Calculated properties

formula, space group, system, theory, remark, energy of formation [eV per atom]
ordered PbGe0.5Si0.5, C2/m, -, PET-OMAD-S (machine-learned potential), -, 0.30
Zn2Sn2S3Se, Pm, -, GGA-PBEsol, -, -0.46
SrZrFe4, F-43m, FM state, LDA, doubtful: it includes the strain energy of another functional's geometry, 0.28
Cs2PtH3F3, Fmm2, -, r2SCAN+D3(BJ)+SOC, doubtful: it includes the strain energy of another functional's geometry, -1.48